Computed values

- NbCuBe₄ (space group F-43m): r²SCAN density 5.13 g/cm3, signed distance to the hull of all other phases (positive above) 250 meV per atom, atomisation energy per atom 4.23 eV per atom, density of states at the Fermi energy 0.17 per eV per atom
- LiMgIn (space group P63/mmc): GGA-PBEsol density 4.05 g/cm3, density of states at the Fermi energy 0.33 per eV per atom
- LuSc(BO₃)₂ (space group P2/c): r²SCAN density 5.27 g/cm3, signed distance to the hull of all other phases (positive above) 14 meV per atom, atomisation energy per atom 7.07 eV per atom
- BiSI (space group C2/m): rev-vdW-DF2 density 6.51 g/cm3 [experimental value: BiSI (paraelectric phase I, Pnma): density 6.75 g/cm³ (X-ray density)]
- PdOsP₂Se₂ (space group P2₁): GGA-PBEsol density 8.58 g/cm3
- La2Cu (space group C2/m): GGA-PBEsol density 6.77 g/cm3, density of states at the Fermi energy 1.22 per eV per atom
- Sn₂P₂Se₆ (space group R-3): r2SCAN+rVV10 density 4.71 g/cm3, signed distance to the hull of all other phases (positive above) 48 meV per atom, atomisation energy per atom 3.28 eV per atom [experimental value: Sn2P2Se6 (P21/c): density 5.056 g/cm³ (single crystal, calculated from X-ray cell)]
- RbSeO₂F (space group P2₁/m): r²SCAN density 3.53 g/cm3, signed distance to the hull of all other phases (positive above) -33 meV per atom, atomisation energy per atom 3.62 eV per atom
- NaMgSb (space group P4/nmm): r²SCAN density 3.43 g/cm3, signed distance to the hull of all other phases (positive above) -119 meV per atom, atomisation energy per atom 2.44 eV per atom
- La3MgS4 (space group Pm-3m): r2SCAN+rVV10 density 4.84 g/cm3, signed distance to the hull of all other phases (positive above) 154 meV per atom, atomisation energy per atom 5.47 eV per atom, density of states at the Fermi energy 0.43 per eV per atom
- Li₂PbGe (space group Fm-3m): r2SCAN+rVV10 density 6.60 g/cm3, signed distance to the hull of all other phases (positive above) 88 meV per atom, atomisation energy per atom 2.82 eV per atom, density of states at the Fermi energy 0.19 per eV per atom
- LuSbO₃ (space group R3m): r2SCAN+rVV10 density 6.95 g/cm3, signed distance to the hull of all other phases (positive above) 122 meV per atom, atomisation energy per atom 5.80 eV per atom
- Sr₂PtGaGe₂ (space group P3m1): r2SCAN+rVV10 density 6.66 g/cm3, atomisation energy per atom 4.32 eV per atom, density of states at the Fermi energy 0.222 per eV per atom
- LiMgPdIn (space group F-43m): r²SCAN density 6.09 g/cm3, signed distance to the hull of all other phases (positive above) 128 meV per atom, atomisation energy per atom 2.89 eV per atom, density of states at the Fermi energy 0.32 per eV per atom
- TiMoC₂ (space group P6₃/mmc): r²SCAN density 6.91 g/cm3, signed distance to the hull of all other phases (positive above) -19 meV per atom, atomisation energy per atom 7.01 eV per atom, density of states at the Fermi energy 0.08 per eV per atom
- LuScMg3Cd3 (space group Pmm2): r²SCAN density 6.01 g/cm3, signed distance to the hull of all other phases (positive above) 6 meV per atom, atomisation energy per atom 2.31 eV per atom, density of states at the Fermi energy 0.34 per eV per atom
- MoO₃·H₂O (space group P2₁): r2SCAN+D4 density 3.71 g/cm3, signed distance to the hull of all other phases (positive above) 7 meV per atom [experimental value: H2MoO4 (phase not stated): density 3.112 g/cm³]
- RbGeCl₃ (space group P-3m1): r2SCAN+rVV10 density 2.80 g/cm3, signed distance to the hull of all other phases (positive above) 54 meV per atom, atomisation energy per atom 3.28 eV per atom
- YZn2Al (space group Fm-3m): r²SCAN density 5.65 g/cm3, signed distance to the hull of all other phases (positive above) 144 meV per atom, atomisation energy per atom 2.98 eV per atom, density of states at the Fermi energy 0.22 per eV per atom
- rhombohedral Sb2Se3 (space group R-3m): optB86b-vdW density 5.90 g/cm3, signed distance to the hull of all other phases (positive above) -43 meV per atom, density of states at the Fermi energy 0.00 per eV per atom [experimental value: Sb2Se3 (Pnma): density 5.81 g/cm³ (300 K)]
- Sc₂ON (space group Fd-3m): r²SCAN density 4.46 g/cm3, signed distance to the hull of all other phases (positive above) -7 meV per atom, atomisation energy per atom 6.69 eV per atom, density of states at the Fermi energy 0.28 per eV per atom
- VSiB (space group Cmcm): r²SCAN density 5.00 g/cm3, signed distance to the hull of all other phases (positive above) 24 meV per atom, atomisation energy per atom 5.78 eV per atom, density of states at the Fermi energy 0.20 per eV per atom
- Pb₂(BO₃)F (space group Cm): r²SCAN density 6.81 g/cm3, signed distance to the hull of all other phases (positive above) 32 meV per atom, atomisation energy per atom 5.06 eV per atom
- AuGaS₂ (space group C222): GGA-PBE density 6.29 g/cm3, signed distance to the hull of all other phases (positive above) 105 meV per atom, atomisation energy per atom 3.30 eV per atom, density of states at the Fermi energy 0.01 per eV per atom
- ScZnAl2 (space group P4/mmm): GGA-PBEsol density 4.13 g/cm3, density of states at the Fermi energy 0.31 per eV per atom
- BaZnO₂ (space group P3₁21): r²SCAN density 5.80 g/cm3, signed distance to the hull of all other phases (positive above) -11 meV per atom, atomisation energy per atom 4.56 eV per atom
- HoTl₂In₄ (space group Cmmm): r²SCAN density 9.25 g/cm3, signed distance to the hull of all other phases (positive above) 24 meV per atom, density of states at the Fermi energy 0.41 per eV per atom
- Hg(SCN)Cl (space group Pnma): r2SCAN+rVV10 density 4.64 g/cm3, signed distance to the hull of all other phases (positive above) 268 meV per atom, atomisation energy per atom 3.59 eV per atom
- CaW₂B₆ (space group Immm): r²SCAN density 8.39 g/cm3, signed distance to the hull of all other phases (positive above) 42 meV per atom, atomisation energy per atom 6.52 eV per atom, density of states at the Fermi energy 0.29 per eV per atom
- Na₂UO₄ (space group Cmmm): r²SCAN density 5.11 g/cm3, signed distance to the hull of all other phases (positive above) 56 meV per atom, atomisation energy per atom 5.47 eV per atom [experimental value: density 5.71 g/cm³ (orthorhombic)]
- Mg₆RhAl₂ (space group P-62m): r²SCAN density 2.92 g/cm3, signed distance to the hull of all other phases (positive above) 134 meV per atom, atomisation energy per atom 2.70 eV per atom, density of states at the Fermi energy 0.30 per eV per atom
- La3Ga5ZrO14 (space group P321): r²SCAN density 5.82 g/cm3, signed distance to the hull of all other phases (positive above) 4 meV per atom, atomisation energy per atom 5.98 eV per atom